Calculated properties

Calculations on a Cd_Tl center (6-fold site) in Nb2Tl5S4Cl9 (Immm, No. 71) (1 in 10) with LDA (remark: doubtful) yield a total spin magnetic moment of the cell of 0.307 μ_B and a largest single-site spin moment (m_max) of 0.062 μ_B.
Calculations on Rb substituting for Ba in Ba2ZnSi2O7 (C2/c) (25% Rb) with r²SCAN+rVV10 yield a total spin magnetic moment of the cell of 1 μ_B and a largest single-site spin moment (m_max) of 0.157 μ_B.
With r²SCAN+SOC, we obtain for a V_B⁰ center in LiCa4B3N6 (Im-3m, No. 229) (28-atom cell) a total spin magnetic moment of the cell of 1 μ_B, a largest single-site spin moment (m_max) of 0.325 μ_B and a maximum magnitude of the site-projected orbital moment of 0.005 μ_B.
With LDA, we obtain for a N_S center in ReSSe (I-4m2, No. 119) (1 in 8) (remark: doubtful) a total spin magnetic moment of the cell of 0.000 μ_B and a largest single-site spin moment (m_max) of 0.000 μ_B.
With N12, we obtain for a neutral P vacancy in MnVP2O8F2 (P-1) (28-atom cell) a total spin magnetic moment of the cell of 3.001 μ_B and a largest single-site spin moment (m_max) of 2.007 μ_B.
With PBEsol, we obtain for a neutral P vacancy (site 1 of 4) in Ga4BNP4 (Cm) (30-atom cell) a total spin magnetic moment of the cell of 0.993 μ_B and a largest single-site spin moment (m_max) of 0.152 μ_B.
Calculations on a N_O center (next to 4 Zn) in ordered Mg0.125Zn0.875O (I-42m, No. 121) (1 in 16) with r²SCAN+D3(BJ) (remark: doubtful) yield a total spin magnetic moment of the cell of 0.338 μ_B and a largest single-site spin moment (m_max) of 0.160 μ_B.
With HISS, we obtain for a neutral Pd vacancy in Co3Pd (P4/mmm) (32-atom cell) (remark: doubtful: the cells may be in different spin or electronic states, so their differences needn't come from the stated change) a total spin magnetic moment of the cell of 50.06 μ_B and a largest single-site spin moment (m_max) of 2.232 μ_B.
Calculations on a S_F center in MgTl2MnF6 (Fm-3m, No. 225) (1 in 18) with r²SCAN+rVV10 (remark: doubtful: the moment doesn't fit the electron count, so bands are partly filled on this k-mesh) yield a total spin magnetic moment of the cell of 15 μ_B and a largest single-site spin moment (m_max) of 4.417 μ_B.
Calculations on a Mo_Tc center in LiCa2TcH6 (Fm-3m, No. 225) (1 in 4) with r2SCAN yield a total spin magnetic moment of the cell of 1 μ_B.
With PBEsol+SOC, we obtain for a Cr_Ru center in FeSi-type RuSi (1 in 16) a total spin magnetic moment of the cell of 1.997 μ_B, a largest single-site spin moment (m_max) of 1.781 μ_B and a maximum magnitude of the site-projected orbital moment of 0.035 μ_B.
Calculations on a H_i⁰ center in In3Al2NP4 (Cm, No. 8) (30-atom cell) with r²SCAN+D3(BJ) yield a total spin magnetic moment of the cell of 1 μ_B and a largest single-site spin moment (m_max) of 0.092 μ_B.
Calculations on an Al_O center in tetragonal BaO2 (1 in 32) with SCAN+rVV10 yield a total spin magnetic moment of the cell of 0.998 μ_B and a largest single-site spin moment (m_max) of 0.096 μ_B.
Calculations on Sb substituting for Ni in NiC4N6 (P42/mnm) (1 in 4) with r2SCAN yield a total spin magnetic moment of the cell of 5 μ_B and a largest single-site spin moment (m_max) of 1.647 μ_B.
Calculations on a V_As⁰ center in Li3As (P63/mmc, No. 194) (24-atom cell) with rev-vdW-DF2 (remark: doubtful: the moment doesn't fit the electron count, so bands are partly filled on this k-mesh) yield a total spin magnetic moment of the cell of 0.817 μ_B and a largest single-site spin moment (m_max) of 0.018 μ_B.
Calculations on an I_Se center (site 2 of 3) in Y3CuSiSe7 (P63, No. 173) (1 in 14) with PBEsol (remark: doubtful) yield a total spin magnetic moment of the cell of 0.375 μ_B and a largest single-site spin moment (m_max) of 0.052 μ_B.